Relaxed structures from a DFT study of a free-standing 1.6 nm diameter [2-1-10] nanowire of Al3Ir (P63/mmc); 56 atoms per repeat

They can include metastable forms, forms that only their symmetry keeps from distorting, and reference structures, such as a clean host or a free molecule. Many lattices were held, and may come from another functional.

A wire (42 Al and 14 Ir atoms), relaxed in PBEsol:
56
Lattice="4.2693 0 0 0 26.7 0 0 -13.35 23.1229" pbc="T F F"
Al 0 3.999 4.565
Al 2.135 7.874 4.607
Al 2.135 2.703 5.281
Al 0 6.47 5.546
Ir 2.135 5.24 5.726
Ir 0 8.897 5.864
Al 2.135 10.198 5.945
Ir 0 1.752 6.029
Al 2.135 0.789 7.108
Al 0 3.912 7.133
Al 2.135 7.57 7.116
Al 0 11.262 7.158
Al 2.135 5.137 8.266
Al 0 8.826 8.316
Al 2.135 12.654 8.256
Al 0 1.412 8.506
Al 2.135 10.059 9.503
Ir 0 4.03 9.618
Al 0 6.419 9.592
Ir 2.135 7.601 9.627
Ir 2.135 0.46 9.718
Ir 0 11.195 9.743
Al 2.135 2.777 9.785
Al 0 13.818 9.845
Al 0 8.842 10.916
Al 0 0.732 11.007
Al 2.135 5.203 10.957
Al 2.135 12.361 11
Al 0 3.691 12.099
Al 2.135 7.665 12.181
Al 0 11.12 12.334
Al 2.135 0.326 12.364
Al 0 13.801 12.59
Al 0 6.307 13.39
Ir 0 8.721 13.413
Ir 0 1.466 13.507
Ir 2.135 5.121 13.472
Ir 2.135 12.491 13.468
Al 2.135 2.703 13.59
Al 2.135 10.087 13.723
Al 0 3.966 14.755
Al 2.135 7.58 14.839
Al 0 12.247 14.809
Al 2.135 0.439 15.02
Al 0 9.106 15.842
Al 2.135 5.167 15.972
Al 0 1.615 16.093
Al 2.135 12.219 16.181
Ir 0 11.17 17.108
Ir 0 3.955 17.246
Al 2.135 2.664 17.283
Al 0 6.392 17.421
Ir 2.135 7.587 17.359
Al 2.135 10.117 17.742
Al 0 8.809 18.418
Al 2.135 5.075 18.489

A wire (42 Al and 14 Ir atoms), relaxed in r2SCAN:
56
Lattice="4.2693 0 0 0 26.7 0 0 -13.35 23.1229" pbc="T F F"
Al 0 4.02 4.596
Al 2.135 7.853 4.626
Al 2.135 2.724 5.282
Al 0 6.495 5.548
Ir 2.135 5.273 5.724
Ir 0 8.934 5.88
Al 2.135 10.218 5.851
Ir 0 1.762 6.02
Al 2.135 0.804 7.094
Al 0 3.906 7.145
Al 2.135 7.602 7.126
Al 0 11.227 7.156
Al 2.135 5.157 8.269
Al 0 8.825 8.341
Al 2.135 12.611 8.283
Al 0 1.386 8.503
Ir 0 4.028 9.621
Al 0 6.411 9.607
Ir 2.135 7.598 9.631
Al 2.135 10.045 9.569
Ir 2.135 0.45 9.712
Al 2.135 2.767 9.743
Ir 0 11.184 9.728
Al 0 13.819 9.795
Al 0 8.828 10.932
Al 0 0.705 11.006
Al 2.135 5.177 10.953
Al 2.135 12.391 10.998
Al 0 3.709 12.11
Al 2.135 7.633 12.196
Al 0 11.121 12.348
Al 2.135 0.319 12.37
Al 0 13.786 12.518
Al 0 6.309 13.422
Ir 0 8.72 13.42
Ir 0 1.479 13.496
Ir 2.135 5.122 13.479
Ir 2.135 12.493 13.456
Al 2.135 2.703 13.584
Al 2.135 10.08 13.688
Al 0 3.963 14.758
Al 2.135 7.598 14.845
Al 0 12.355 14.809
Al 2.135 0.431 15.01
Al 0 9.108 15.844
Al 2.135 5.182 15.979
Al 0 1.618 16.079
Al 2.135 12.165 16.145
Ir 0 11.175 17.096
Ir 0 3.94 17.25
Al 2.135 2.65 17.293
Ir 2.135 7.582 17.371
Al 0 6.374 17.488
Al 2.135 10.124 17.763
Al 0 8.816 18.401
Al 2.135 5.042 18.484
